Calculated properties

crystal  symmetry  theory  remark  ΔHf [eV per atom]
ZrSi2O6  C222  r2SCAN  doubtful: it includes the strain energy of another functional's geometry  -3.17